* adatom of O on free-standing monolayer ZrNCl (β): r2SCAN+rVV10 with spin–orbit coupling (remark: the same atoms are lower as another defect; such values missed their lab check) charge-state transition level (0/−2) referenced to the VBM 2.23 eV, charge-state transition level (0/−2) under the CBM -0.04 eV, position of the 0/-2 defect transition level relative to E_vac -4.71 eV
* 4H-SiC in P63mc, As on Si's site next to a vacancy of C, in its lowest form at each charge: r2SCAN (remark: its two charges lie on unlike sites or axes; not checked against measurements) charge-state transition level (+1/0) referenced to the VBM 1.75 eV, shift per unit pressure of the (+1/0) defect level measured from the valence band edge, E_T − E_V -1 meV/GPa, linear pressure coefficient of E_CBM − ε(+1/0) 3 meV/GPa
* ferroelectric orthorhombic HfO2, (N_O + V_O) complex, most stable geometry for each charge state: HSE06 (remark: its two charges lie on unlike sites or axes; not checked against measurements) charge-state transition level (0/−1) referenced to the VBM 4.15 eV, shift per unit pressure of the (0/-1) defect level measured from the valence band edge, E_T − E_V 0 meV/GPa, linear pressure coefficient of E_CBM − ε(0/-1) 9 meV/GPa
* alpha-Al2O3, V_Al defect, total magnetization (μB): 2 for q = -1, 1 for q = -2, metastable minimum for q = -1: HISS (remark: this method missed its lab check) charge-state transition level (−1/−2) referenced to the VBM 2.17 eV, charge-state transition level (−1/−2) under the CBM 7.28 eV
* t-ZrO2, Ni_Zr defect: HSE06 (remark: less sure for a partly filled d or f shell; an unsure finite-size correction; the host's gap may be too narrow; this method missed its lab check) charge-state transition level (+6/+4) referenced to the VBM 0.92 eV, charge-state transition level (+6/+4) under the CBM 4.82 eV
* low quartz (SiO2), Au_i defect, N↑ − N↓ equivalent to 1 μB at q = +2 and 0 μB at q = +1: r2SCAN (remark: one charge would lose its carrier to a band; this method missed its lab check) charge-state transition level (+2/+1) referenced to the VBM -0.04 eV, charge-state transition level (+2/+1) under the CBM 6.65 eV
* an extra Ru atom in amorphous SiO2 with one OH group to six Si, mean over cells' lowest sites: HSE06 on r2SCAN geometries (remark: not checked against measurements; the glass is a bond-switching model) charge-state transition level (+3/+2) referenced to the VBM 0.20 eV, charge-state transition level (+2/+1) referenced to the VBM 2.68 eV, charge-state transition level (+1/0) referenced to the VBM 4.15 eV, charge-state transition level (0/−1) referenced to the VBM 5.67 eV
* CuAu-type InGaAs2, V_Ga defect, N↑ − N↓ equivalent to 0 μB at q = -1 and 1 μB at q = -2: r2SCAN (remark: the spin is unsure; may be a broken-symmetry spin state; depends on the cell's size; this method missed its lab check) charge-state transition level (−1/−2) referenced to the VBM 0.24 eV, charge-state transition level (−1/−2) under the CBM 0.06 eV
* tetragonal MgF2, Sb_Mg defect: HSE06 (remark: the host's gap may be too narrow) charge-state transition level (+1/0) referenced to the VBM 6.74 eV, charge-state transition level (+1/0) under the CBM 2.73 eV, charge-state transition level (0/−1) referenced to the VBM 7.85 eV, charge-state transition level (0/−1) under the CBM 1.62 eV, charge-state transition level (−1/−2) referenced to the VBM 8.57 eV, charge-state transition level (−1/−2) under the CBM 0.89 eV
* O adatom defect in free-standing monolayer InSe: dielectric-dependent range-separated hybrid r2SCAN (remark: the defect holds the carrier little better than the perfect sheet does; the same atoms are lower as another defect; such values missed their lab check) charge-state transition level (+2/+1) referenced to the VBM -0.20 eV, charge-state transition level (+2/+1) under the CBM 3.38 eV, position of the +2/+1 defect transition level relative to E_vac -7.15 eV, charge-state transition level (+1/0) referenced to the VBM 0.20 eV, charge-state transition level (+1/0) under the CBM 2.98 eV, position of the +1/0 defect transition level relative to E_vac -6.75 eV
* anatase TiO2 in I41/amd, interstitial Ni: DD-RSH-CAM (remark: a lower state may be missing; less sure for a partly filled d or f shell; this method missed its lab check) charge-state transition level (+4/+2) referenced to the VBM 1.37 eV, charge-state transition level (+4/+2) under the CBM 3.29 eV
* Al7BN8 in Cm, interstitial O, an ordered alloy: DD-RSH-CAM (remark: a lower state may be missing; a charge may not be stable; the guest may have taken a host atom's site; this method missed its lab check) charge-state transition level (+4/+2) referenced to the VBM 0.04 eV, charge-state transition level (+4/+2) under the CBM 5.87 eV